We ran DFT-HSE06 on tetragonal Sr5PoSe4 [I4/m, no. 87] and found that its computed E_g is 2.78 eV.

When rhombohedral La4S3 [R-3m, no. 166] is calculated with DFT-HSE06, the computed E_g is 0.00 eV.

When rhombohedral V3TiSe8 [R-3m, no. 166] is calculated with DFT-HSE06, the computed E_g is 0.00 eV.

We ran DFT-HSE06 on (C4H8O2S2)(C4H6O4) [P-1] and found that its computed E_g is 6.04 eV.

When orthorhombic SnIn4Ca [Cmcm, no. 63] is calculated with DFT-r2SCAN, the computed E_g is 0.00 eV.

We ran DFT-r2SCAN on tetragonal PtMo4Ta5 [P4/mmm, no. 123] and found that its computed E_g is 0.00 eV.

When monoclinic MnZnNa4O6 [C2, no. 5] is calculated with DFT-HSE06, the computed E_g is 0.76 eV.

We ran DFT-HSE06 on BaPuO2(TeO3)2 [C2/m] and found that its computed E_g is 2.82 eV.